DFT results

| formula | space group | system | method | remark | result |
|---|---|---|---|---|---|
| SiH<sub>2</sub>Br⁻ formation by electron attachment to gas-phase SiH<sub>2</sub>FBr with loss of a neutral fluorine atom | - | - | CCSD(T)//ωB97X-D3(BJ) | not checked against measurements | thermochemical threshold E<sub>th</sub>(0 K) 4.54 eV |
| clean Ru(0001) surface | - | reaction Ti(NMe2)4 → Ti(NMe2)3* + NMe2* (Ti(NMe2)4 = tetrakis(dimethylamido)titanium) at a full inhibitor layer of aniline (bound by aniline → C6H6N* + ½ H2; 1.9 per nm²), lateral cell area: 1.57 nm² | rev-vdW-DF2//r2SCAN+rVV10 | not checked against measurements | final-state energy with products adsorbed, relative to reactants at infinite separation -0.33 eV |
| HF adsorbed on Si/Ti-terminated C54-TiSi2(131) (axes a < b < c) | - | - | detailed balance with unit sticking on RPBE//rev-vdW-DF2 | the same calculation in rev-vdW-DF2 missed its lab check on binding energies | log10 k<sub>des</sub> (s⁻¹) at 200 °C 9.6; log10 k<sub>des</sub> (s⁻¹) at 300 °C 10.5; log10 k<sub>des</sub> (s⁻¹) at 400 °C 11.1 |
| α-Al<sub>2</sub>O<sub>3</sub> | - | aluminum-site rhodium, uncharged defects at 1E20/cm3, mean over crystal directions | HSE06 (partly with r2SCAN force constants) + T-matrix and Boltzmann transport | the same calculation in r2SCAN missed its lab check | κ<sub>ph</sub> at T = 200 K 51.0 W m⁻¹ K⁻¹; κ<sub>ph</sub> at T = 400 K 22.2 W m⁻¹ K⁻¹; κ<sub>ph</sub> at T = 600 K 14.8 W m⁻¹ K⁻¹ |
| gas-phase dissociative electron attachment e⁻ + Al(iPr)Cl → AlCl + iPr⁻ | - | - | PBE0-D3(BJ)//ωB97X-D3(BJ) | not checked against measurements | thermochemical threshold E<sub>th</sub>(0 K) 1.53 eV |
| rutile TiO2 | - | (111) film strained 50% of the way to the lattice of RhO2, space group C2/m, the ideal rutile cell's axes a ≤ b, single domain at 0 K and fixed strain | LDA | the same calculation in r2SCAN+rVV10 missed its lab check; its symmetry isn't settled; undoped rutile TiO2 comes out much too soft | minimum eigenvalue of the total (electronic + ionic) dielectric tensor 109; intermediate principal static dielectric constant 318; highest principal value of the static permittivity tensor 377 |
| β-Ga<sub>2</sub>O<sub>3</sub> | C2/m | gallium-site calcium, 4i Wyckoff site, 6 O neighbours, mean distance 2.00 Å | r2SCAN with HSE06 band edges | a further charge may be stable; this method missed its lab check | maximum stable charge state, q<sub>max</sub> 0.00 e; q<sub>min</sub> (lowest stable charge state) -1 e |
| gaseous Si(CF3)2⁻ | - | doublet, anion of: bis(trifluoromethyl)silicon | ωB97X-D3(BJ) | - | energy of zero-point vibrations 0.734 eV |
| dissociative ionization of gaseous SrI by electron impact to give Sr + I⁺ + 2 e⁻ | - | - | PBE0-D3(BJ)//ωB97X-D3(BJ) | not checked against measurements; the neutral has a lower form | thermochemical threshold E<sub>th</sub>(0 K) 13.39 eV |
| gaseous MgFCl | - | name: chlorofluoromagnesium | ωB97M-V//ωB97X-D3(BJ) | - | vertical IE 11.87 eV |
| low-density a-InGaZnO<sub>4</sub> (ρ = 5.53 g/cm³) | - | O atom (bonded to 3 Ga; 2.17 Å from the defect) at an O vacancy (charge +2; the missing O was bonded to 1 In, 1 Ga and 1 Zn; nearest metals Ga at 2.0 Å, Zn at 2.1 Å, In at 2.3 Å, Ga at 2.6 Å and Ga at 3.3 Å) | HSE06 on r2SCAN geometries | such values missed their lab check; a learned potential made the glass; includes a lasting rearrangement of the glass | C_Q (e²qQ/h) of ¹⁷O 6.25 MHz |
| the gas-phase reaction ZrI4 → ZrI3 + I | - | - | r2SCAN-D4//PBE0-D3(BJ) | not checked against measurements | bond strength as the dissociation enthalpy at T = 298 K 328.3 kJ mol⁻¹ |
| surface reaction NH(ads) → H(ads) + N(ads) on Co(0001) | - | - | rev-vdW-DF2 | this method missed its lab check | activation energy (E<sub>a</sub>) relative to the adsorbed reactant state 1.19 eV |
| reaction Rh(acac)(cod)* → Rh(CH3C(O)CHC(CH2)O)(cod)* + H* on Rh(111) precovered with 10.2 Si per nm² | - | 1.57 nm² cell, acac: acetylacetonate, cod: 1,5-cyclooctadiene | optB88-vdW//rev-vdW-DF2 | the same calculation in rev-vdW-DF2 missed its lab check on clean surfaces' barriers; a bond is so stretched that an adsorbate may be little more than its pieces; an adsorbed state may be short-lived; the barrier may be far too high, as the path may not begin at the reactant's lowest pose; only an estimate, as no saddle converged | activation energy (E<sub>a</sub>) relative to the adsorbed reactant state 1.46 eV |
| amorphous 2:3:1 indium-gallium-zinc oxide | - | O atom (bonded to 1 In and 2 Ga at 1.90 to 2.10 Å), melt-quench model no. 2, without defects | r2SCAN with semicore states | such values missed their lab check; a learned potential made the glass | C_Q (e²qQ/h) of ¹⁷O 3.83 MHz |
| clean Mo(110) surface | - | O atom (bonded to Ru, and to 3 Mo of the surface; one of 3 alike) of intact adsorbed RuO4, 0.89 nm⁻² coverage | RPBE ΔSCF on r2SCAN+rVV10 geometries | its lab check passed, but had no case like this; partly dissociated, with a bond stretched by over 18%; at best metastable, as a reacted form is lower | binding energy E<sub>b</sub> of the oxygen 1s level with respect to the Fermi energy after calibration to one experimental line 530.92 eV |
| gas-phase dissociative electron attachment e⁻ + 2-C4F8 → CF3CFCF + CF3⁻ | - | parent molecule: (E)-octafluoro-2-butene | PBE0-D3(BJ)//ωB97X-D3(BJ) | not checked against measurements | thermochemical threshold E<sub>th</sub>(0 K) 2.73 eV |
| dehydrated amorphous SiO<sub>2</sub> with strained, exposed Si sites and 1.4 free OH/nm² | - | C atom (in C5H5; bonded to H and 2 C, and to Si of the surface) of reacted MgCp2 (split into C5H5Mg (on O) and C5H5 (on Si)), 0.69 nm⁻² coverage | r2SCAN on r2SCAN+rVV10 geometries | one small patch, and a learned potential made the glass; the surface is metastable, as it has a lower form; other products may be lower | ground-state q<sub>Bader</sub>(C) -0.70 e; net Bader charge of the core-ionized carbon atom, core-hole charge included -1.45 e; adsorbate Bader electron gain in the core-hole state (overstates charge transfer) 0.19 |
| gas-phase ion-pair formation e⁻ + Mo(CO)(PMe3) → Mo(CO)⁻ + PMe3⁺ + e⁻ | - | - | ωB97M-V//ωB97X-D3(BJ) | not checked against measurements; a ground state's spin is unsure; spin-contaminated | thermochemical threshold E<sub>th</sub>(0 K) 8.43 eV |
| gas-phase reaction AlClF2 → AlF2 + Cl | - | - | optB88-vdW//PBE0-D3(BJ) | not checked against measurements | reaction enthalpy Δ<sub>r</sub>H at T = 298 K 459.5 kJ mol⁻¹ |
| a-HfO<sub>2</sub> surface, F surface density 6.7 nm⁻² | - | reaction Hf(PMe3)* + 4 F* → Hf vacancy + HfF4(PMe3)(g) at a top Hf atom (originally bonded to 5 F and 1 O), lateral cell area of 1.19 nm² | rev-vdW-DF2//r2SCAN+rVV10 | not checked against measurements; a state may be metastable; one patch of a glass that a learned potential made; the surface is metastable, as it has a lower form | ΔE<sub>des</sub> of the etch product 3.63 eV |
| amorphous In-Ga-Zn oxide (In:Ga:Zn = 10:1:1) | - | 6 Zn atoms, defect-free, quenched sample 3 | r2SCAN with semicore states | such values missed their lab check; a learned potential made the glass | overall mean magnitude of the ⁶⁷Zn NMR quadrupolar coupling C_Q 15.8 MHz; site-averaged magnitude of the ⁶⁷Zn NMR quadrupolar coupling C_Q (3 sites with 4 O in the first coordination shell) 18.6 MHz; site-averaged magnitude of the ⁶⁷Zn NMR quadrupolar coupling C_Q (3 sites with 5 O in the first coordination shell) 12.9 MHz |
| diamond cubic Si | - | rhodium at an interstitial site, total magnetic moment 1 μB for q = 0 and 0 μB for q = -1 | HSE06 | - | mass-weighted displacement ΔQ between charge states 0 and -1 4.41 amu^½ Å; peak atomic displacement for the 0/-1 charge-state pair 0.41 Å |
| germanium–palladium neutral-atom pair in isolation | - | head-on impact, CM-frame energies, lowest electronic state obtained | scalar-relativistic Hartree-Fock | not checked against measurements | classical turning point at 1000 eV 0.627 Å; classical turning point at 3000 eV 0.4545 Å |